Simulation summary

H-substituted rutile GeO2 (P42/mnm) ([H] = 2.2×10²¹ cm⁻³, 3.12% of O sites), periodic array of neutral dopants, at the undoped r2SCAN lattice, site symmetry mm2 | DFT-r2SCAN (remark: not checked against measurements) | mean nearest-neighbour distance of hydrogen: 1.954 Å | d_min(H–NN): 1.841 Å | maximum H–ligand bond length: 2.179 Å | displacement of the H atom from its ideal lattice site: 0.12 Å | ⟨dNN⟩ of the replaced atom in the pure host: 1.888 Å